Calculations on a (101)-oriented surface of copper beryllium gallium selenide (CuBe2GaSe4) [No. 82] with r²SCAN yield a surface energy σ of 0.73 J/m2.